With r2SCAN+U, we obtain for monoclinic Ba4Co3O12Y (space group Cm) a field gradient Vzz (Y) of 0.87 ×10²¹ V/m² and a field gradient's asymmetry (Y) of 0.06.
With r2SCAN, we obtain for La2Cu4InSn3 (space group P-4m2) a field gradient Vzz (La) of 5.20 ×10²¹ V/m², a field gradient's asymmetry (La) of 0.44, a quadrupole coupling size (La) of 25.9 MHz, a highest NQR line (La) of 5.44 MHz, a field gradient Vzz (In) of -13.0 ×10²¹ V/m² and a field gradient's asymmetry (In) of 0.00.
Calculations on rhombohedral AgAlBaMg (space group R3m) with r2SCAN yield a field gradient Vzz (Ba) of -12.8 ×10²¹ V/m², a field gradient's asymmetry (Ba) of 0.00, a quadrupole coupling size (Ba) of 73.1 MHz, a highest NQR line (Ba) of 36.6 MHz, a field gradient Vzz (Mg) of 2.90 ×10²¹ V/m² and a field gradient's asymmetry (Mg) of 0.00.
Calculations on tetragonal Ag2Si2Tb (space group I4/mmm) with r2SCAN yield a field gradient Vzz (Ag) of -3.66 ×10²¹ V/m², a field gradient's asymmetry (Ag) of 0.00, a field gradient Vzz (Si) of 0.56 ×10²¹ V/m² and a field gradient's asymmetry (Si) of 0.00.
Calculations on hexagonal Al9Co2La (space group P6/mmm) with r2SCAN yield a field gradient Vzz (La) of -4.35 ×10²¹ V/m², a field gradient's asymmetry (La) of 0.00, a quadrupole coupling size (La) of 21.6 MHz, a highest NQR line (La) of 4.64 MHz, a field gradient Vzz (Co) of -3.02 ×10²¹ V/m² and a field gradient's asymmetry (Co) of 0.00.
Calculations on tetragonal BiCl6GeNa (space group P4_2nm) with r2SCAN+rVV10 yield a field gradient Vzz (Na) of -0.097 ×10²¹ V/m², a field gradient's asymmetry (Na) of 0.50, a quadrupole coupling size (Na) of 0.245 MHz, a highest NQR line (Na) of 0.128 MHz, a field gradient Vzz (Bi) of 5.57 ×10²¹ V/m² and a field gradient's asymmetry (Bi) of 0.57.
With r2SCAN, we obtain for orthorhombic Ge2La3Zn (space group Pnma) a field gradient Vzz (Zn) of 0.42 ×10²¹ V/m², a field gradient's asymmetry (Zn) of 0.01, a quadrupole coupling size (Zn) of 1.25 MHz and a highest NQR line (Zn) of 0.375 MHz.
Calculations on orthorhombic Al5CrMn6 (space group Cmmm) with r2SCAN yield a field gradient Vzz (Cr) of -2.43 ×10²¹ V/m², a field gradient's asymmetry (Cr) of 0.29, a quadrupole coupling size (Cr) of 8.83 MHz and a highest NQR line (Cr) of 4.48 MHz.
With r2SCAN, we obtain for VPd9Sn2 (space group P4/mmm) a field gradient Vzz (V) of -1.98 ×10²¹ V/m², a field gradient's asymmetry (V) of 0.00, a quadrupole coupling size (V) of 2.49 MHz, a highest NQR line (V) of 0.534 MHz, a field gradient Vzz (Sn) of 0.60 ×10²¹ V/m² and a field gradient's asymmetry (Sn) of 0.00.
Calculations on Rb2KRuO4 (space group C2) with r2SCAN yield a field gradient Vzz (K) of -3.81 ×10²¹ V/m², a field gradient's asymmetry (K) of 0.78, a quadrupole coupling size (K) of 5.55 MHz, a highest NQR line (K) of 3.05 MHz, a field gradient Vzz (Ru) of 1.99 ×10²¹ V/m² and a field gradient's asymmetry (Ru) of 0.94.
Calculations on Sr2Zn5Si (space group Cmcm) with r2SCAN yield a field gradient Vzz (Si) of -1.71 ×10²¹ V/m² and a field gradient's asymmetry (Si) of 0.01.
With r2SCAN, we obtain for monoclinic Ag4In2Y3 (space group C2/m) a field gradient Vzz (In) of 17.1 ×10²¹ V/m², a field gradient's asymmetry (In) of 0.14, a quadrupole coupling size (In) of 319 MHz and a highest NQR line (In) of 53.1 MHz.
Calculations on orthorhombic Al3Gd2Ni3Y (space group Amm2) with r2SCAN yield a field gradient Vzz (Gd) of 10.0 ×10²¹ V/m², a field gradient's asymmetry (Gd) of 0.62, a quadrupole coupling size (Gd) of 307 MHz, a highest NQR line (Gd) of 163 MHz, a field gradient Vzz (Y) of 2.88 ×10²¹ V/m² and a field gradient's asymmetry (Y) of 0.93.
Calculations on hexagonal MnP2Zr6 (space group P-62m) with r2SCAN yield a field gradient Vzz (Mn) of 2.49 ×10²¹ V/m², a field gradient's asymmetry (Mn) of 0.02, a quadrupole coupling size (Mn) of 19.9 MHz, a highest NQR line (Mn) of 5.96 MHz, a field gradient Vzz (P) of 0.30 ×10²¹ V/m² and a field gradient's asymmetry (P) of 0.07.
With r2SCAN, we obtain for hexagonal Ge2Mn3SiTi3 (space group P-62m) a field gradient Vzz (Ti) of -1.46 ×10²¹ V/m², a field gradient's asymmetry (Ti) of 0.43, a quadrupole coupling size (Ti) of 8.74 MHz, a highest NQR line (Ti) of 1.84 MHz, a field gradient Vzz (Mn) of 1.39 ×10²¹ V/m² and a field gradient's asymmetry (Mn) of 0.44.
Calculations on monoclinic O7Si2TiY (space group C2) with r2SCAN+U yield a field gradient Vzz (Y) of 12.7 ×10²¹ V/m², a field gradient's asymmetry (Y) of 0.75, a field gradient Vzz (Ti) of 4.69 ×10²¹ V/m², a field gradient's asymmetry (Ti) of 0.04, a quadrupole coupling size (Ti) of 28.0 MHz and a highest NQR line (Ti) of 6.00 MHz.
Calculations on orthorhombic Al2BaPd (space group Cmcm) with r2SCAN yield a field gradient Vzz (Ba) of 13.8 ×10²¹ V/m², a field gradient's asymmetry (Ba) of 0.93, a quadrupole coupling size (Ba) of 78.7 MHz, a highest NQR line (Ba) of 44.7 MHz, a field gradient Vzz (Pd) of 8.26 ×10²¹ V/m² and a field gradient's asymmetry (Pd) of 0.21.
Calculations on triclinic C16H12O11U (space group P-1) with r2SCAN+rVV10 yield a field gradient Vzz (U) of 109 ×10²¹ V/m² and a field gradient's asymmetry (U) of 0.07.
With r2SCAN+rVV10, we obtain for HfSnO3 (space group R-3) a field gradient Vzz (O) of 5.01 ×10²¹ V/m², a field gradient's asymmetry (O) of 0.27, a quadrupole coupling size (O) of 3.10 MHz and a highest NQR line (O) of 0.917 MHz.
With r2SCAN+rVV10, we obtain for hexagonal CuLa3Se7Sn (space group P6_3) a field gradient Vzz (La) of 8.04 ×10²¹ V/m², a field gradient's asymmetry (La) of 0.95, a quadrupole coupling size (La) of 40.1 MHz, a highest NQR line (La) of 7.75 MHz, a field gradient Vzz (Cu) of 6.85 ×10²¹ V/m² and a field gradient's asymmetry (Cu) of 0.00.
With r2SCAN, we obtain for rhombohedral Au2PdSn4 (space group R-3m) a field gradient Vzz (Pd) of -5.15 ×10²¹ V/m², a field gradient's asymmetry (Pd) of 0.03, a quadrupole coupling size (Pd) of 82.2 MHz and a highest NQR line (Pd) of 24.6 MHz.
With r2SCAN+rVV10, we obtain for monoclinic Br8CaPbSr2 (space group P2/m) a field gradient Vzz (Sr) of -1.23 ×10²¹ V/m², a field gradient's asymmetry (Sr) of 0.98, a quadrupole coupling size (Sr) of 9.05 MHz, a highest NQR line (Sr) of 1.38 MHz, a field gradient Vzz (Ca) of 0.62 ×10²¹ V/m² and a field gradient's asymmetry (Ca) of 0.96.
With r2SCAN, we obtain for orthorhombic Ag14MgPd (space group Amm2) a field gradient Vzz (Mg) of -0.49 ×10²¹ V/m², a field gradient's asymmetry (Mg) of 0.62, a quadrupole coupling size (Mg) of 2.38 MHz, a highest NQR line (Mg) of 0.670 MHz, a field gradient Vzz (Pd) of 4.32 ×10²¹ V/m² and a field gradient's asymmetry (Pd) of 0.19.
With r2SCAN, we obtain for orthorhombic CaCuHoSe3 (space group Cmcm) a field gradient Vzz (Ca) of -1.42 ×10²¹ V/m², a field gradient's asymmetry (Ca) of 0.63, a quadrupole coupling size (Ca) of 1.40 MHz, a highest NQR line (Ca) of 0.288 MHz, a field gradient Vzz (Cu) of 1.17 ×10²¹ V/m² and a field gradient's asymmetry (Cu) of 0.33.
Calculations on hexagonal InLa3 (space group P6_3/mmc) with r2SCAN yield a field gradient Vzz (La) of -6.40 ×10²¹ V/m², a field gradient's asymmetry (La) of 0.71, a quadrupole coupling size (La) of 31.9 MHz, a highest NQR line (La) of 6.47 MHz, a field gradient Vzz (In) of -1.45 ×10²¹ V/m² and a field gradient's asymmetry (In) of 0.00.
Calculations on hexagonal Ge6LaSr2 (space group P6/mmm) with r2SCAN yield a field gradient Vzz (Sr) of -0.22 ×10²¹ V/m², a field gradient's asymmetry (Sr) of 0.00, a quadrupole coupling size (Sr) of 1.59 MHz, a highest NQR line (Sr) of 0.265 MHz, a field gradient Vzz (La) of -0.84 ×10²¹ V/m² and a field gradient's asymmetry (La) of 0.00.
Calculations on hexagonal BiMg3 (space group P6_3/mmc) with r2SCAN yield a field gradient Vzz (Mg) of -0.54 ×10²¹ V/m², a field gradient's asymmetry (Mg) of 0.27, a quadrupole coupling size (Mg) of 2.60 MHz, a highest NQR line (Mg) of 0.769 MHz, a field gradient Vzz (Bi) of 12.4 ×10²¹ V/m² and a field gradient's asymmetry (Bi) of 0.00.
With r2SCAN, we obtain for Ca2YCu9 (space group P63/mmc) a field gradient Vzz (Ca) of -0.75 ×10²¹ V/m², a field gradient's asymmetry (Ca) of 0.00, a quadrupole coupling size (Ca) of 0.739 MHz, a highest NQR line (Ca) of 0.158 MHz, a field gradient Vzz (Y) of 6.70 ×10²¹ V/m² and a field gradient's asymmetry (Y) of 0.00.
Calculations on CaSnSe2 (space group P4/mmm) with r2SCAN+rVV10 yield a field gradient Vzz (Ca) of 0.12 ×10²¹ V/m², a field gradient's asymmetry (Ca) of 0.00, a quadrupole coupling size (Ca) of 0.119 MHz and a highest NQR line (Ca) of 0.025 MHz.
Calculations on triclinic C12H21N2NaS (space group P-1) with r2SCAN+rVV10 yield a field gradient Vzz (Na) of -1.28 ×10²¹ V/m², a field gradient's asymmetry (Na) of 0.50, a quadrupole coupling size (Na) of 3.21 MHz, a highest NQR line (Na) of 1.67 MHz, a field gradient Vzz (S) of 21.2 ×10²¹ V/m² and a field gradient's asymmetry (S) of 0.27.
With r2SCAN+U, we obtain for LiRaFeF6 (space group P312) a field gradient Vzz (Li) of -0.028 ×10²¹ V/m², a field gradient's asymmetry (Li) of 0.00, a quadrupole coupling size (Li) of 0.027 MHz, a highest NQR line (Li) of 0.013 MHz, a field gradient Vzz (Ra) of -17.5 ×10²¹ V/m² and a field gradient's asymmetry (Ra) of 0.00.
With r2SCAN, we obtain for cubic Be26LaU (space group F432) a field gradient Vzz (La) of 0.00 ×10²¹ V/m² and a field gradient Vzz (U) of 0.00 ×10²¹ V/m².